First-principles data

| Formula | Symmetry | Case | Method | Frequency below which heat is carried (50%) [cm-1] | Frequency below which heat is carried (90%) [cm-1] |
|---|---|---|---|---|---|
| cubic MnRhSiTi | F-43m | at 600 K | DFT-r2SCAN | 140 | 278 |
| Ba3MgTaNbO9 | P3m1 | at 300 K | DFT-r2SCAN | 63 | 268 |